{"formula": "ScAs5O14", "sg": "Pnma", "case": "(001) surface", "xc": "r2SCAN", "ionisation energy [eV]": 8.52}
{"formula": "(100)-oriented cubic K3AsSe3 surface", "sg": "P2_13", "xc": "r2SCAN+rVV10", "ionisation energy [eV]": 4.17}
{"formula": "(101)-oriented orthorhombic ScAsTe surface", "sg": "Pnma", "xc": "r2SCAN+rVV10", "ionisation energy [eV]": 4.44}
{"formula": "Li2NiF4", "sg": "Imma", "case": "(101) surface", "xc": "r2SCAN+U", "ionisation energy [eV]": 6.21}
{"formula": "(010)-oriented monoclinic Cd2ZnTe3 surface", "sg": "Cc", "xc": "r2SCAN+rVV10", "ionisation energy [eV]": 5.50}
{"formula": "La2Be2O5", "sg": "C2/c", "case": "(112) surface", "xc": "r2SCAN", "ionisation energy [eV]": 5.63}
{"formula": "orthorhombic CaZrO3", "sg": "Pnma", "case": "(001) surface", "xc": "r2SCAN+rVV10", "ionisation energy [eV]": 6.16}
{"formula": "(010)-oriented triclinic KLi3PbO4 surface", "sg": "P-1", "xc": "r2SCAN", "ionisation energy [eV]": 4.51}
{"formula": "Ag2CdSiS4", "sg": "Pc", "case": "(010) surface", "xc": "r2SCAN+rVV10", "ionisation energy [eV]": 5.95}
{"formula": "(100)-oriented olivine-type Mg2SnS4 surface", "xc": "r2SCAN", "ionisation energy [eV]": 6.81}
{"formula": "(0001)-oriented rhombohedral SnGeO3 surface", "sg": "R-3", "xc": "r2SCAN+rVV10", "ionisation energy [eV]": 5.35}
{"formula": "(210)-oriented barite-type BaSeO4 surface", "xc": "r2SCAN+rVV10", "ionisation energy [eV]": 7.59}
{"formula": "Ag2HgGeSeS3", "sg": "Pmn21", "case": "(010) surface", "xc": "r2SCAN", "ionisation energy [eV]": 5.48}
{"formula": "(001)-oriented tetragonal PrBi2O4Br surface", "sg": "P4/mmm", "xc": "r2SCAN+rVV10", "remark": "4f levels left out", "ionisation energy [eV]": 6.94}
{"formula": "(11-20)-oriented rhombohedral MgZrO3 surface", "sg": "R3c", "xc": "r2SCAN", "ionisation energy [eV]": 6.87}
{"formula": "(110)-oriented tetragonal Sc2MoO6 surface", "sg": "P4_2/mnm", "xc": "r2SCAN", "ionisation energy [eV]": 7.29}
{"formula": "(110)-oriented Cd3Ga2Ge3O12 garnet surface", "xc": "r2SCAN", "ionisation energy [eV]": 6.79}
{"formula": "Sr(N3)2", "sg": "Fddd", "case": "(011) surface", "xc": "r2SCAN", "ionisation energy [eV]": 6.50}
{"formula": "SrSi2B2O8", "sg": "Pnma", "case": "(100) surface", "xc": "r2SCAN", "ionisation energy [eV]": 7.05}
{"formula": "(100)-oriented orthorhombic ordered ZnTe0.8S0.2 surface", "sg": "Imm2", "xc": "r2SCAN+rVV10", "ionisation energy [eV]": 5.56}
{"formula": "Bi3In5S12", "sg": "P-1", "case": "(100) surface", "xc": "r2SCAN", "ionisation energy [eV]": 6.67}
{"formula": "(011)-oriented orthorhombic AgZnGaTe3 surface", "sg": "C222_1", "xc": "r2SCAN+rVV10", "ionisation energy [eV]": 5.40}
{"formula": "(110)-oriented monoclinic MgNiGe2O6 surface", "sg": "C2/c", "xc": "r2SCAN", "ionisation energy [eV]": 6.55}
{"formula": "(110)-oriented tetragonal ordered HgSe0.5S0.5 surface", "sg": "P-4m2", "xc": "r2SCAN+rVV10", "ionisation energy [eV]": 5.63}
{"formula": "(010)-oriented orthorhombic Ti3Sn2O10 surface", "sg": "Cmm2", "xc": "r2SCAN", "ionisation energy [eV]": 7.73}
{"formula": "(10-10)-oriented hexagonal CrI3 surface", "sg": "P6_3/mcm", "xc": "r2SCAN+U+rVV10", "ionisation energy [eV]": 6.06}
{"formula": "(11-20)-oriented CuPt-ordered Ga0.5Al0.5As surface", "xc": "r2SCAN+rVV10", "ionisation energy [eV]": 5.40}
{"formula": "(010)-oriented orthorhombic Ba3ZnO4 surface", "sg": "Cmc2_1", "xc": "r2SCAN", "ionisation energy [eV]": 2.97}
{"formula": "Ag2GeTe2S", "sg": "Cmc21", "case": "(100) surface", "xc": "r2SCAN+rVV10", "ionisation energy [eV]": 5.16}
{"formula": "(010)-oriented monoclinic AgCdGaTe3 surface", "sg": "Cm", "xc": "r2SCAN+rVV10", "ionisation energy [eV]": 5.33}
{"formula": "(010)-oriented orthorhombic Ag2CdGeS4 surface", "sg": "Pmn2_1", "xc": "r2SCAN", "ionisation energy [eV]": 5.70}
{"formula": "(001)-oriented PbFCl-type SmOCl surface", "xc": "r2SCAN", "remark": "4f levels left out", "ionisation energy [eV]": 7.65}